Calculations on the reaction N-H* + RuCpEt(CO)2 → N-RuEt(CO)2* + CpH (RuCpEt(CO)2 = dicarbonyl(cyclopentadienyl)(ethyl)ruthenium) at a full inhibitor layer of acetic acid (bound by AcOH + NH2* → C2H3O2* + NH3; 4.3 per nm²), less one molecule per cell, on a-Si₃N₄ with 4.3 NH₂/nm² and 4.3 NH/nm² (at a gas pressure of 10 Pa, in a 1.16 nm² simulation cell) with transition-state theory on ωB97M-V//r2SCAN+rVV10 (remark: not checked against measurements; its edge-sharing tetrahedra may be unusually reactive; one patch of a glass that a learned potential made; the slab has a lower form; with estimated vibrations) yield a log10 of the rate constant from the adsorbed state in s⁻¹ at 250 °C of -13.4. With transition-state theory on HSE06-D3(BJ)//r2SCAN+rVV10, we obtain for the reaction [C5H7O2]* + HfCl4 → Cl* + [C5H7O2]HfCl3* at a full inhibitor layer of acetylacetone (enol) (bound by Hacac + OH* → C5H7O2* + H2O; 3.1 per nm²), less one molecule per cell, on a-Ta₂O₅ with a surface OH coverage of 4.7 per nm² (at a gas pressure of 10 Pa, in a 1.27 nm² simulation cell) (remark: not checked against measurements; a higher saddle may lie on the way; from a constrained structure, not a true saddle; one patch of a glass that a learned potential made; the slab has a lower form; with estimated vibrations) a log10 of the rate constant from the adsorbed state in s⁻¹ at 250 °C of -3.5. Calculations on the reaction MoOF4 → MoOF3* + F* at a full inhibitor layer of (dimethylamino)trimethylsilane (bound by SiMe3(NMe2) + H* → SiC3H9* + C2H7N; 2.7 per nm²) on a-Al₂O₃ with a surface OH coverage of 7.2 per nm² (at a gas pressure of 10 Pa, in a 1.11 nm² simulation cell) with transition-state theory on optB88-vdW//r2SCAN+rVV10 (remark: not checked against measurements; from a constrained structure, not a true saddle; one patch of a glass that a learned potential made; the slab has a lower form; with estimated vibrations) yield a log10 of the rate constant from the adsorbed state in s⁻¹ at 400 °C of 4.0. With transition-state theory on ωB97M-V//r2SCAN+rVV10, we obtain for the reaction [C5H9O2]* + Ru(tmm)(CO)3 → [C5H9O2]Ru(tmm)(CO)2* + CO (Ru(tmm)(CO)3 = tricarbonyl(trimethylenemethane)ruthenium) at a full inhibitor layer of pivalic acid (bound by tBuCOOH + OH* → C5H9O2* + H2O; 0.7 per nm²) on methylated amorphous SiO₂ with 2.8 × 10¹⁴ Si-CH₃/cm² and 1.4 × 10¹⁴ OH/cm² (SiOCH model) (at a gas pressure of 10 Pa, in a 1.45 nm² simulation cell) (remark: not checked against measurements; an unconfirmed saddle; one patch of a glass that a learned potential made; the slab may have a lower form; with estimated vibrations) a log10 of the rate constant from the adsorbed state in s⁻¹ at 250 °C of -5.0. Calculations on the reaction [C5H13O2Si]* + Mo(CO)6 → [C5H13O2Si]Mo(CO)5* + CO at a full inhibitor layer of trimethoxy(propyl)silane (bound by Si(nPr)(OMe)3 → SiC5H13O2* + CH2O* + ½ H2; 2.0 per nm²) on clean W(110) (at a gas pressure of 10 Pa, in a 1.48 nm² simulation cell) with transition-state theory on rev-vdW-DF2//r2SCAN+rVV10 (remark: not checked against measurements; an unconfirmed saddle; with estimated vibrations) yield a log10 of the rate constant from the adsorbed state in s⁻¹ at 250 °C of -5.8. With transition-state theory on optB88-vdW//r2SCAN+rVV10, we obtain for the reaction O-H* + Hf(NEtMe)4 → O-Hf(NEtMe)3* + HNEtMe (Hf(NEtMe)4 = tetrakis(ethylmethylamido)hafnium) on hydroxylated m-ZrO₂(-111) surface (4.5 bridging OH/nm²) (at a gas pressure of 10 Pa, in a 1.33 nm² simulation cell) (remark: r2SCAN+rVV10 missed its lab check on sticking probabilities; includes a rearrangement of the surface; with estimated vibrations) a log10 of the rate constant from the adsorbed state in s⁻¹ at 250 °C of 11.1. Calculations on the reaction NH2* + Hacac → acac* + NH3 (Hacac = acetylacetone (enol)) on AlN(0001) with θ(NH₂) = 0.75 and θ(NH₃) = 0.25 per top-layer Al atom (at a gas pressure of 10 Pa, in a 1.00 nm² simulation cell) with transition-state theory on optB88-vdW//r2SCAN+rVV10 (remark: r2SCAN+rVV10 missed its lab check on sticking probabilities; an upper limit; from a constrained structure, not a true saddle; the polar slab has an unscreened field; with estimated vibrations) yield a log10 of the rate constant from the adsorbed state in s⁻¹ at 250 °C of -25.6. With transition-state theory on rev-vdW-DF2//r2SCAN+rVV10, we obtain for the reaction [C5H5N]H* + Hf(NMe2)4 → [C5H5N]Hf(NMe2)3* + HNMe2 (Hf(NMe2)4 = tetrakis(dimethylamido)hafnium) at a full inhibitor layer of pyridine (bound by pyridine + H* → C5H6N*; 1.4 per nm²), less one molecule per cell, on a-TiO₂ with a surface OH coverage of 4.1 per nm² (at a gas pressure of 10 Pa, in a 1.46 nm² simulation cell) (remark: not checked against measurements; a higher saddle may lie on the way; from a constrained structure, not a true saddle; one patch of a glass that a learned potential made; with estimated vibrations) a log10 of the rate constant from the adsorbed state in s⁻¹ at 250 °C of 3.5.